Task: estimate the GGA-PBEsol result for a VPd5(010) slab [Cmmm, no. 65] (t_film = 11.4 Å).
Answer: magnetization M 0.1 Bohr magnetons per atom

Q: What does HSE06 give for the (11-20) surface of Li4SrBi2 [R-3m] (4.8 Å film)?
A: The valence band maximum below the vacuum level is 3.7 eV.

Task: estimate the SevenNet-0 (machine-learned potential) result for a FeCo4Ni7(001) slab [P-1, no. 2] (t_film = 6.0 Å).
Answer: surface energy per unit area 1.8 J/m^2

Task: estimate the GGA-PBEsol result for a Co4Pt3Ni(010) slab [Immm, no. 71] (t_film = 9.3 Å).
Answer: work function φ 5.2 eV

Task: estimate the HLE16 result for a FrKCl2(11-20) slab [R-3m, no. 166] (t_film = 7.0 Å).
Answer: computed energy gap 5.1 eV

Q: What does HSE03 give for a neutral W vacancy (next to 6 Nb and 2 W) in Nb3W5 [Im-3m] (32-atom cell)?
A: The mean density of states in a window of roughly ±0.4 eV centred on EF is 0.561 states/eV per atom.

Q: What does GGA-PBEsol give for the (100) surface of In2AlN2As [Imm2] (5.5 Å film)?
A: The surface energy per unit area is 1.1 J/m^2.

Task: estimate the SevenNet-0 (machine-learned potential) result for copper incorporated on the aluminum sublattice in TaCo2Al [Fm-3m, no. 225] (substituted fraction x = 1/8).
Answer: substitutional energy 1.7 eV

Task: estimate the rVV10 result for AsP5Te6 [Cm, no. 8].
Answer: atomic volume 26 Å³ per atom

Q: What does r²SCAN give for the (100) surface of WV2O6 [P42/mnm] (7.0 Å film)?
A: The average nearest-neighbour interatomic distance is 1.858 Å, the vertical distance between the film's topmost and bottommost nuclei is 6.716 Å and the shortest interatomic distance is 1.803 Å.

Task: estimate the GAM result for a (010) thin film of Ba2PtAuAl4 (thickness ≈ 8 Å, indices referred to the ordered cell).
Answer: mean density of states in a window of roughly ±0.2 eV centred on EF 0.516 states/eV per atom

Q: What does WC give for Mg3Y3CuGe2 [P-62m, no. 189] (remark: doubtful)?
A: The mean density of states in a window of roughly ±0.2 eV centred on EF is 0.291 states/eV per atom.

Q: What does GGA-PBEsol give for zinc incorporated on the gallium sublattice (site 2 of 3) in In3Ga3PAs5 [Cm, no. 8] (substituted fraction x = 1/9) (remark: doubtful)?
A: The substitutional energy is 0.6 eV.

Task: estimate the LDA result for Ir2SbAsS2 [P2_1, no. 4] (remark: doubtful).
Answer: conduction-band effective mass 0.47 m_e

Task: estimate the r²SCAN result for a neutral bismuth-site vacancy in Ga2SbBi [P-4m2, no. 115] (32-atom cell, chemical potentials of the pure elements) (remark: doubtful).
Answer: formation enthalpy 2.4 eV

Q: What does r²SCAN give for copper incorporated on the niobium sublattice in lithium niobite [P6_3/mmc, no. 194] (substituted fraction x = 1/8)?
A: The substitutional energy is 5.2 eV.